Within r2SCAN meta-GGA, Sr2CaF6 in No. 164 is found to have a mass per unit volume of 3.98 g/cm3, a decomposition energy (negative if stable) of 11 meV per atom and an E_coh of 5.45 eV per atom. Cu2Co9O11 in P-1 was studied in r2SCAN meta-GGA, where its mass per unit volume equals 6.57 g/cm3, its decomposition energy (negative if stable) equals 192 meV per atom and its E_coh equals 4.71 eV per atom. LiMnBi in No. 129 was studied in r2SCAN+rVV10, where its mass per unit volume equals 6.88 g/cm3, its decomposition energy (negative if stable) equals -36 meV per atom and its E_coh equals 2.88 eV per atom. Ag2Sn2Te3 in No. 164 was studied in r2SCAN+rVV10, where its total magnetic moment per atom equals 0.00 μ_B/atom. OsInGa2 in No. 136 was studied in r2SCAN meta-GGA, where its atomic volume equals 19.2 Å3/atom. AgMnCl3 in No. 12 was studied in r2SCAN+U+rVV10, where its total magnetic moment per atom equals 0.00 μ_B/atom. Within HSEsol, LuGeCl7 in No. 148 is found to have an atomic volume of 34.3 Å3/atom. K3La2Sb3 in No. 63 was studied in r2SCAN+rVV10, where its atomic volume equals 42.3 Å3/atom.